Computed values

Pt4Zn (I4/m) was studied in PBEsol, where its single-crystal elastic constant C33 equals 307.0 GPa, its single-crystal elastic constant C44 equals 87.02 GPa, its Poisson's ratio (Hill) equals 0.383, its aggregate compressional wave velocity VP equals 4.187 km/s, its isotropic aggregate VS equals 1.825 km/s and its Debye temperature derived from elastic moduli equals 250.4 K.
TaSnSSe3 (P3m1) was studied in HSE06+D3(BJ), where its single-crystal elastic constant C33 equals 57.97 GPa, its single-crystal elastic constant C44 equals 17.50 GPa and its Poisson's ratio (Hill) equals 0.239.
Within PBEsol, BaRuP (P4/nmm) is found to have a single-crystal elastic constant C33 of 32.24 GPa, a single-crystal elastic constant C44 of 5.20 GPa, a directionally averaged bare plasma frequency of 2.512 eV, an intraband plasma frequency ωp (E ∥ ab) of 2.676 eV, an intraband plasma energy for polarisation parallel to the c axis of 2.146 eV and an orientation-averaged ρλ product of 24.84 10⁻¹⁶ Ω m².
Within PBEsol, Ti4Al3 (P6/mmm) is found to have a single-crystal elastic constant C33 of 235.8 GPa, a single-crystal elastic constant C44 of 90.39 GPa, a Poisson's ratio (Hill) of 0.185, an aggregate compressional wave velocity VP of 7.885 km/s, an isotropic aggregate VS of 4.903 km/s and a Debye temperature derived from elastic moduli of 639.9 K.
BaCaF4 (I41/amd) was studied in PBEsol, where its single-crystal elastic constant C33 equals 111.5 GPa, its single-crystal elastic constant C44 equals 25.57 GPa, its Poisson's ratio (Hill) equals 0.328, its aggregate compressional wave velocity VP equals 4.997 km/s, its isotropic aggregate VS equals 2.527 km/s and its Debye temperature derived from elastic moduli equals 333.5 K.
Within PBEsol, Ca2PdSe (R-3m) is found to have a single-crystal elastic constant C33 of 80.96 GPa, a single-crystal elastic constant C44 of 34.12 GPa, a Poisson's ratio (Hill) of 0.285, an aggregate compressional wave velocity VP of 4.306 km/s, an isotropic aggregate VS of 2.361 km/s and a Debye temperature derived from elastic moduli of 268.5 K.
Al2Pd3Zn (P4/mmm) was studied in HSE06, where its single-crystal elastic constant C33 equals 208.0 GPa, its single-crystal elastic constant C44 equals 84.30 GPa, its Poisson's ratio (Hill) equals 0.333, its aggregate compressional wave velocity VP equals 5.225 km/s, its isotropic aggregate VS equals 2.614 km/s and its Debye temperature derived from elastic moduli equals 360.4 K.
Within PBEsol, Ta2TiNb3 (R-3m) is found to have a single-crystal elastic constant C33 of 232.1 GPa, a single-crystal elastic constant C44 of 51.35 GPa, a Poisson's ratio (Hill) of 0.362, an aggregate compressional wave velocity VP of 4.864 km/s, an isotropic aggregate VS of 2.260 km/s and a Debye temperature derived from elastic moduli of 290.9 K.
Within r2SCAN, MgAg2Sn (P4/mmm) is found to have a single-crystal elastic constant C33 of 105.5 GPa, a single-crystal elastic constant C44 of 22.00 GPa, a Poisson's ratio (Hill) of 0.357, an aggregate compressional wave velocity VP of 3.755 km/s, an isotropic aggregate VS of 1.770 km/s and a Debye temperature derived from elastic moduli of 220.9 K.
MgSc3Pt2 (P4/mmm) was studied in PBEsol, where its single-crystal elastic constant C33 equals 98.19 GPa, its single-crystal elastic constant C44 equals 52.59 GPa, its Poisson's ratio (Hill) equals 0.293, its aggregate compressional wave velocity VP equals 4.283 km/s, its isotropic aggregate VS equals 2.317 km/s and its Debye temperature derived from elastic moduli equals 289.7 K.
Within r2SCAN, LaZnSi (P63/mmc) is found to have a single-crystal elastic constant C33 of 130.0 GPa, a single-crystal elastic constant C44 of 60.91 GPa, a Poisson's ratio (Hill) of 0.195, an aggregate compressional wave velocity VP of 5.362 km/s, an isotropic aggregate VS of 3.299 km/s and a Debye temperature derived from elastic moduli of 383.7 K.
Within GAM, RbNaZn2As2 (P-3m1) is found to have a single-crystal elastic constant C33 of 28.78 GPa, a single-crystal elastic constant C44 of 10.35 GPa, a Poisson's ratio (Hill) of 0.215, an aggregate compressional wave velocity VP of 3.583 km/s, an isotropic aggregate VS of 2.159 km/s and a Debye temperature derived from elastic moduli of 235.9 K.
Within PBEsol, BaPtZn2Ge (I4mm) is found to have a single-crystal elastic constant C33 of 119.9 GPa, a single-crystal elastic constant C44 of 36.01 GPa, a directionally averaged bare plasma frequency of 4.372 eV, an intraband plasma frequency ωp (E ∥ ab) of 4.111 eV, an intraband plasma energy for polarisation parallel to the c axis of 4.851 eV and an orientation-averaged ρλ product of 17.56 10⁻¹⁶ Ω m².
Cs2LiRhCl6 (P-3m1) was studied in optB88-vdW, where its single-crystal elastic constant C33 equals 44.09 GPa, its single-crystal elastic constant C44 equals 6.24 GPa, its Poisson's ratio (Hill) equals 0.279, its aggregate compressional wave velocity VP equals 2.993 km/s, its isotropic aggregate VS equals 1.658 km/s and its Debye temperature derived from elastic moduli equals 184.2 K.
Within PBEsol, α-boron (under 5 GPa pressure) is found to have a single-crystal elastic constant C33 of 641.8 GPa, a single-crystal elastic constant C44 of 209.1 GPa, a Poisson's ratio (Hill) of 0.155, an aggregate compressional wave velocity VP of 14.26 km/s, an isotropic aggregate VS of 9.113 km/s and a Debye temperature derived from elastic moduli of 1558 K. Experimentally, B (phase not stated) at ambient pressure has a Poisson's ratio of 0.21, a longitudinal speed of sound of 14.2 km/s (ceramic, ultrasonic velocity), a transverse speed of sound of 9 km/s and a Debye temperature of 1219 K (calorimetric, crystalline, Debye fit 60-150 K).
YAu5 (P6/mmm) was studied in PBEsol, where its single-crystal elastic constant C33 equals 221.2 GPa, its single-crystal elastic constant C44 equals 21.65 GPa, its directionally averaged bare plasma frequency equals 5.256 eV, its intraband plasma frequency ωp (E ∥ ab) equals 4.041 eV, its intraband plasma energy for polarisation parallel to the c axis equals 7.085 eV and its orientation-averaged ρλ product equals 14.95 10⁻¹⁶ Ω m².